Calculated properties

r²SCAN ΔSCF predicts that a Be interstitial defect adjacent to a Ca substitutional on Ga (Be<sub>i</sub>–Ca<sub>Ga</sub>) in GaN (gallium mononitride) (charge +1, atom: Be with 3 N at 1.59 to 1.67 Å and 5 Ga at 2.21 to 2.53 Å, part of the defect) (remark: such values missed their lab check, which had only other elements; functionals differ on Be's initial-state shifts) has an initial-state part of the Be 1s shift (relative to Be on Ga's site at charge -1) of 1.82 eV and a final-state (screening) part of the Be 1s shift (relative to Be on Ga's site at charge -1) of 0.05 eV.